DFT results

N4Sr2TiZn2 (Ccce); DFT (r2SCAN); density 5.41 g/cm³; energy above competing phases 87 meV/atom; cohesive energy 4.24 eV/atom
HfO6V4 (C2/m); r²SCAN+U; density 6.53 g/cm³; energy above competing phases 58 meV/atom
GaSiW (P222); DFT (r2SCAN); density 10.96 g/cm³; energy above competing phases 77 meV/atom; cohesive energy 5.28 eV/atom; states at Fermi level 0.46 per eV per atom
perovskite barium stannate; DFT (r2SCAN); density 7.16 g/cm³; cohesive energy 5.23 eV/atom [measured: density 7.24 g/cm³]
InNbSn (P4/mbm); DFT (r2SCAN); density 7.54 g/cm³; energy above competing phases 94 meV/atom; cohesive energy 4.07 eV/atom; states at Fermi level 0.34 per eV per atom
CGa5 (P2/m); DFT (r2SCAN); density 5.30 g/cm³; energy above competing phases 66 meV/atom; cohesive energy 3.57 eV/atom; states at Fermi level 0.24 per eV per atom
GeHfIn2Te6 (C2); r²SCAN+rVV10; density 6.27 g/cm³; energy above competing phases 171 meV/atom; cohesive energy 3.46 eV/atom
As2CdSn2 (R-3m); r²SCAN+rVV10; density 6.85 g/cm³; cohesive energy 2.98 eV/atom; states at Fermi level 0.26 per eV per atom
CuS4V2 (F-43m); DFT (r2SCAN); density 4.09 g/cm³; energy above competing phases 13 meV/atom; cohesive energy 4.58 eV/atom [measured: CuS4V2 (spinel, Fd-3m): density 4.12 g/cm³ (X-ray density)]
Hf2MgO6Sr (P2_1/m), spin-unpolarized; r²SCAN+U; density 7.22 g/cm³
BiCo2Se5Y (Cm); r²SCAN+rVV10; density 5.76 g/cm³; energy above competing phases 95 meV/atom; cohesive energy 4.15 eV/atom
Co3Ga2Mn (Cmmm); DFT (r2SCAN); density 8.73 g/cm³; energy above competing phases 14 meV/atom; cohesive energy 4.05 eV/atom; states at Fermi level 0.44 per eV per atom